Calculated properties

Task: estimate the PBEsol ΔSCF on r2SCAN+rVV10 geometries result for a C atom (bonded to 2 H, C and Si) of intact adsorbed (3-aminopropyl)triethoxysilane on SiO₂ (amorphous, dried, strained and exposed Si, free OH: 1.4/nm²) (coverage 0.69 per nm²) (remark: not checked against measurements; one small patch, and a learned potential made the glass; the surface is metastable, as it has a lower form).
Answer: core-level C 1s binding-energy shift (relative to C bonded to 2 H, C and Si in gaseous APTES) 0.66 eV

Task: estimate the HSE06 result for Ta on Zr's site next to a vacancy of O in monoclinic ZrO2 (P21/c) (in its lowest form at each charge) (remark: the supercell may bias an open shell's anisotropy; not checked against measurements).
Answer: strain derivative of the formation energy in charge state 0 under tensile biaxial strain in the (001) plane 49 meV/% and ∂E_form/∂ε for [100] uniaxial loading with free lateral relaxation, tensile strain positive, charge 0 19 meV/%